When ordered GaP₀.₄Sb₀.₆ [#44] is calculated with HSEsol, the electron effective mass is 0.07 m_0.
We ran r2SCAN+rVV10+SOC on a Pt dopant on an Au site in AlAu₂Ti [#225] (1/16 substitution) and found that its substitution energy is -1.0 eV.
We ran PBEsol on AgPdSrSi₂ (100) [#119] (8.7 Å thick film) and found that its density of electronic states g(E) within roughly 0.2 eV on either side of the Fermi level is 0.553 states/eV per atom.
We ran r2SCAN on NiSnO3 [R3c] and found that its maximum local spin moment is 1.623 μB.
We ran PBEsol on the (100) surface of Ni5Ge [C2/m] (3.7 Å film) and found that its E_vac − EF is 4.5 eV.
We ran r2SCAN on In₂RuMg [#63] and found that its density of electronic states g(E) within roughly 0.2 eV on either side of the Fermi level is 0.277 states/eV per atom.
We ran SevenNet-0 (machine-learned potential) on Ga₂AlZn₃Ir₆ [#65] and found that its cell volume per atom is 14 A^3/atom.
We ran HSE06 on TaSiGe [#42] and found that its cell volume per atom is 15 A^3/atom.
We ran r2SCAN on neutral antisite W on the Mn sublattice in double perovskite WMnCa₂O₆ (simulation box of 40 atoms) (remark: not the ground state) and found that its average nearest-neighbor outward relaxation at the defect site is -0.092 Å and its largest displacement magnitude among host-lattice atoms is 0.125 Å.
We ran PBEsol on a neutral Mo interstitial in MoSiC₂ [#160] (32-site supercell, all Δμ = 0 relative to the elemental phases) (remark: doubtful: a reported test of magnetic order or of stability may not show what is said of it) and found that its defect formation enthalpy ΔHf is 1.6 eV.
We ran PBEsol on V₂Hf₂C₃ [#12] and found that its lowest optical-branch frequency at the BZ center (negative for an imaginary mode) is 141.4 1/cm.
When Sc₈P₂As₂Bi₃Sb [#12] is calculated with PET-OMat-S (machine-learned potential), the transverse wave speed cT in a polycrystalline solid is 2.440 km/s and the Debye temperature from elastic constants is 284.1 K.
We ran HSE06 on a Fe dopant on a Cu site in CuPdHf₄ [#65] (1/6 substitution) (remark: doubtful: it includes the strain energy of another functional's geometry) and found that its substitution energy is 1.5 eV.
We ran HISS on ZnHgBe₂Te₄ (11-20) [#156] (8.3 Å thick film) (remark: doubtful: it includes the strain energy of another functional's geometry) and found that its surface energy γ is 0.2 J/m².
When the (11-20) surface of CdIn4P4Se [R3m] (8.4 Å film) is calculated with r2SCAN, the ⟨dNN⟩ is 2.524 Å, the extent of the slab's atomic coordinates along the surface normal is 6.878 Å and the shortest interatomic distance d_min is 2.484 Å.
We ran r2SCAN on a P dopant on a N site (site 3 of 6) in AlIn₃Sc₄N₈ [#25] (1/16 substitution) and found that its substitution energy is 3.3 eV.
When Au₂CuTe₄ [#12] is calculated with BEEF-vdW, the density of electronic states g(E) within roughly 0.2 eV on either side of the Fermi level is 0.467 states/eV per atom.
When the (11-20) surface of Ti4AuC2As [P-6m2] (4.6 Å film) is calculated with PET-OMat-S (machine-learned potential), the surface energy γ is 2.0 J/m².
When GaYI₂Cl₂ [#2] is calculated with optB86b-vdW (remark: doubtful: it includes the strain energy of another functional's geometry), the E_form is -1.6 eV per atom.
When Cr₂MnAg₂S₆ [#12] is calculated with TASK, the total magnetic moment per atom is 0.8 μB per atom.
When ordered InP₀.₇₅Sb₀.₂₅ [#160] is calculated with r2SCAN+D3(BJ)+SOC, the E_form is -0.3 eV per atom.
We ran r2SCAN on As substituting for Sn (next to 6 Nb and 6 Sn) in Nb3TiC2Sn2 [P3m1] (1 in 8) and found that its cell parameter a is 3.254 Å, its cell length c is 13.50 Å, its mean dopant-site bond length (CN = 12) is 3.056 Å and its relative change in volume per atom is -1.271 %.
We ran mBEEF on a Si dopant on an Al site (site 2 of 3) in Al₄Ag₃AuSr₂ [#21] (1/12 substitution) and found that its density of electronic states g(E) within roughly 0.4 eV on either side of the Fermi level is 0.431 states/eV per atom.
When a Sn dopant on an In site in L12 InNi₃ (1/8 substitution) is calculated with r2SCAN, the density of electronic states g(E) within roughly 0.4 eV on either side of the Fermi level is 0.758 states/eV per atom, the spin polarization around the Fermi energy is -47.47 %, the M_tot per cell is 6.329 μB and the maximum local spin moment is 0.319 μB.